{"compound": "WMoSe4", "system": "2D sheet, +3.6% uniaxial strain in its plane, at right angles to a shortest lattice vector", "method": "PET-OMat-S (machine-learned potential)", "energy relative to the unstrained cell [meV/atom]": 11.85, "uniaxial stress, positive in tension [N/m]": 3.269}
{"compound": "Ge4S3Se5", "space_group": "C2", "system": "+2% biaxial strain in the (001) plane", "method": "LDA", "energy relative to the unstrained cell [meV/atom]": 3.611, "mean in-plane stress, positive in tension [GPa]": 1.177}
{"compound": "Cu2GaInSe4", "space_group": "I-4", "system": "+2.4% biaxial strain in the (001) plane", "method": "PBE0", "remark": "doubtful: it includes the strain energy of another functional's geometry", "energy relative to the unstrained cell [meV/atom]": 0.821}
{"compound": "Li5TaO5", "space_group": "C2/m", "system": "-1.6% uniaxial strain along [100]", "method": "PET-MAD-S 1.6 (machine-learned potential)", "energy relative to the unstrained cell [meV/atom]": 1.243, "uniaxial stress, positive in tension [GPa]": -2.591}